Simulation summary

formula; space group; functional; Curie temperature [K]; mean field temperature [K]; Curie Weiss temperature [K]; magnon bandwidth [meV]
TiCo2Pt; P4/mmm; r2SCAN meta-GGA; 696; 930; 930; 853
ZnNiPdF6; P-31c; r²SCAN+U; 89; 131; -156; 37